## Ta4Nb5Au (P4/mmm, tetragonal)
r²SCAN results
total DOS at the Fermi energy calculated with SOC: 1.05 per eV per atom